First-principles data

SiO₂ on (1-100) 4H-SiC, C atom (bonded to 4 Si at 1.82 to 2.00 Å; 2.0 Å from the defect's centre; 0.3 Å into the 4H-SiC from the interface) at a Si dangling bond (backed by three C) (charge -1; at the interface) in a stack by HSE (remark: one small model of the interface) -> IAO partial charge on C in the ground state -1.10 e